tetragonal RbSbV2O6 [I-42m, #121] by DFT-r2SCAN → computed bandgap energy 0.00 eV
trigonal beryllium mercury zinc sulfide Be3Hg2Zn3S8 [P3m1, #156] by DFT-HSE06 → computed bandgap energy 2.16 eV
cubic indium monosulfide [Fm-3m, #225], at a pressure of 1.5 GPa by HSE12s → computed bandgap energy 0.00 eV; vs expt.: InS (orthorhombic, Pnnm) at ambient pressure: band gap 2.07 eV (4.2 K)
monoclinic Pb4Cd2Te5Se [C2/m, #12] by r2SCAN+SOC (remark: doubtful: the gap is so narrow that the bands may be crossed or inverted) → computed bandgap energy 0.09 eV
rhombohedral bismuth lanthanum gallium oxide Bi2LaGaO6 [R3, #146] by DFT-PBEsol → computed bandgap energy 2.87 eV
monoclinic diphosphorus trisulfide [P2_1/c, #14], lattice fixed to that of As2S3 by r2SCAN+D3(BJ) → computed bandgap energy 2.32 eV
stannite Ag2ZnSiSe4 [I-42m, #121] by HSE12s → computed bandgap energy 1.53 eV
triclinic C4H10Br2CuN10 [P-1, #2], at a pressure of 4 GPa by r2SCAN+rVV10 → computed bandgap energy 1.21 eV
hexagonal niobium nickel arsenide NbNiAs [P-62m, #189] by DFT (LDA) → computed bandgap energy 0.00 eV
elpasolite Cs2KGaF6 by DFT-HSE06 → computed bandgap energy 8.67 eV
cubic intermetallic NbAu7 [Fm-3m, #225] by HISS → computed bandgap energy 0.00 eV
tetragonal lanthanum manganese titanium silicide LaMnTiSi2 [I-4m2, #119] by DFT (LDA) → computed bandgap energy 0.00 eV